Simulation summary

With SevenNet-l3i5+D3(BJ) (machine-learned potential), we obtain for InGaPSb [R3m] (-3% uniaxial strain along [11-20]) an energy relative to the unstrained cell of 3.878 meV/atom and a uniaxial stress, positive in tension of -1.508 GPa.